Calculated properties

Mg2In9Sn intermetallic (space group P4/mmm, No. 123), Cu dopant on a Mg site, substituted fraction x = 1/4
functional: GGA-PBEsol
remark: doubtful
energy of substitution: 0.79 eV

CuAl3As2Se2 (space group P-4m2), Sb substituting for As, 1 in 8
functional: r²SCAN
energy of substitution: 1.12 eV